Simulation summary

Crystal & Space group & Theory & Hill-averaged shear modulus G$_H$ [GPa] & VRH Young's modulus [GPa] & Second-order elastic constant C$_{11}$ [GPa] & Second-order elastic constant C$_{12}$ [GPa] & Second-order elastic constant C$_{13}$ [GPa] & Second-order elastic constant C$_{33}$ [GPa] \\
\hline
ordered Si$_{0.5}$Ge$_{0.5}$ & P3m1, no. 156 & PET-OMat-S (machine-learned potential) & 51.30 & 124.1 & 144.1 & 42.66 & 24.82 & 167.1 \\